Computed values

reconstructed bare β-Si3N4(0001), one impact of a neutral 25 eV Cl atom, perpendicular impact, aimed 1.78 Å laterally from a N atom lying 0.8 Å beneath the top and 0.46 Å from a Si atom 1.9 Å beneath the top, 0 K slab; r²SCAN molecular dynamics (remark: not checked against measurements; one trajectory, not a mean); relaxed final depth of the retained Cl beneath the highest host atom (above = negative): -1.4 Å; count of broken slab bonds among the remaining atoms after relaxation: 0.00